At the r2SCAN-D4/SMD//B3LYP-D4 level, the aqueous cleavage of the Si-N bond of SiF3-NHSiH3 (a cluster model of silicon nitride) by acid hydrolysis with H3O⁺ (1 further explicit water, etchant at 1 mol/L, associative path) (remark: this method missed its lab check; with so few waters the separated reactants lie too high, so the etchant seems too reactive) shows a relative Gibbs energy of the pre-reactive complex (25 °C, separated reactants as zero) of 31.0 kJ mol⁻¹, a Gibbs free energy of the first transition state (Si-O bond formation) relative to the separated reactants at 25 °C of 57.2 kJ mol⁻¹, a free energy of intermediate 1 (adduct) at 25 °C with respect to the separated reactants of 7.1 kJ mol⁻¹, a ΔG of TS2 vs. separated reactants (H transfer, 25 °C) of 28.4 kJ mol⁻¹, a ΔG(separated reactants → adduct Int2) at 25 °C of 13.1 kJ mol⁻¹ and a relative Gibbs energy of transition state 3 (Si-N cleavage and 2 H transfers, separated reactants = 0, 25 °C) of 42.0 kJ mol⁻¹.

According to ωB97M-V/SMD//B3LYP-D4, the aqueous reaction of water with the GaN model cluster GaF2(H2O)-NHGa(OH)2(H2O) that breaks the Ga–N bond (3 further explicit waters, in pure water, hydrolysis) (remark: this method missed its lab check; includes the metal's uptake of water; the metal may hold too few waters; forms with a further bridge, which can be much lower, were left out) has a relative Gibbs energy of the pre-reactive complex (25 °C, separated reactants as zero) of -8.2 kJ mol⁻¹, a ΔG(separated reactants → TS) at 25 °C for Ga–N rupture of 48.3 kJ mol⁻¹ and a G_rel of the product complex (25 °C, reference: infinitely separated reactants) of -19.9 kJ mol⁻¹.